{"formula": "hydroxyl-covered monoclinic HfO2(-111) with OH densities of 2.3 nm⁻² (terminal) and 2.3 nm⁻² (bridging)", "case": "Cl atom (bonded to Hf, and to Hf of the surface) of intact adsorbed HfCp2Cl2, at a coverage of 0.76/nm²", "xc": "HSE06 ΔSCF on r2SCAN+rVV10 geometries", "remark": "its lab check passed, but had no case like this", "Cl 2p3/2 core-level binding energy (CLBE, from the surface's pre-adsorption vacuum level, aligned to one measured peak) [eV]": 203.42}
{"formula": "(10-10) surface of β-Si3N4 with NH2 and NH coverages of 4.5 and 4.5 nm⁻²", "case": "Cl atom (bonded to Si; one of 4 alike) of intact adsorbed SiCl4, at a coverage of 0.76/nm²", "xc": "PBEsol ΔSCF on r2SCAN+rVV10 geometries", "remark": "its lab check passed, but had no case like this", "Cl 2p3/2 core-level binding energy (CLBE, from the surface's pre-adsorption vacuum level, aligned to one measured peak) [eV]": 202.49}